DFT results

Within rVV10, Sn5Ge3O8 in Imm2 (+0.75% biaxial strain in the (001) plane) is found to have an electron effective mass m* of 0.31 m_0.
Cd3SeTe2 in P-3m1 (under an applied pressure of 3 GPa) was studied in GGA-PBEsol, where its mean atomic volume equals 24.4 Å³/atom.
PdNiGe2 in P4mm was studied in GGA-PBEsol, where its electronic DOS g(E_F) equals 0.293 states/eV per atom and its ⟨v_F⟩ equals 6.563 10⁵ m/s.
Within GGA-PBE, yttrium orthoaluminate (YAlO3) in R3 is found to have a formation enthalpy of -3.17 eV atom⁻¹. As measured, YAlO3 (perovskite, Pnma) has a formation enthalpy of -1813.4 kJ/mol (298 K).